Calculated properties

Within r2SCAN, LiInBr4 [P-42c] is found to have a non-SOC r2SCAN band gap of 3.39 eV.
Within r2SCAN, Ba2PaN3 [#12] is found to have a N 2p PDOS per atom integrated over occupied states of 4.2 and a mean energy of the filled nitrogen 2p states measured from the valence band edge of -1.48 eV.
Within r2SCAN+rVV10, C5H5NCl2 [P21/m] is found to have a shear elastic modulus of 6.2 GPa, an elastic modulus (E) of 16.4 GPa, a negative ratio of transverse to axial strain of 0.32, a calculated density of 1.65 g cm⁻³, a bulk modulus −V(∂P/∂V) of 13.7 GPa and a universal elastic anisotropy (AU) of 5.9.
Ba3MgMo2O9 [#5] was studied in r2SCAN+U, where its elastic constant C11 equals 246 GPa, its elastic constant C12 equals 80.0 GPa, its elastic constant C13 equals 72.0 GPa, its elastic constant C22 equals 250 GPa, its elastic constant C23 equals 74.1 GPa and its elastic constant C33 equals 252 GPa.